Simulation summary

Crystal & Case & Functional & Remark & Core-level Rh 3d5/2 binding energy (from the Fermi level, calibrated to one measured line) [eV] & Core-level Rh 3d5/2 binding-energy shift (relative to the substrate's own line) [eV] & Initial-state part of the Rh 3d5/2 shift (relative to the substrate's own line) [eV] & Final-state (screening) part of the Rh 3d5/2 shift (relative to the substrate's own line) [eV] \\
\hline
bare Rh(111) surface & surface Rh atom (bonded to 9 Rh, and to Cl of the adsorbate; 0.1 Å above the adsorbate-free surface's top heavy atom; one of 4 alike) beside intact adsorbed NbCl5, adsorbed at an areal density of 1.01/nm² & r2SCAN ΔSCF on r2SCAN+rVV10 geometries & its lab check passed, but had no case like this; at best metastable, as a reacted form is lower & 306.87 & -0.35 & -0.44 & 0.09 \\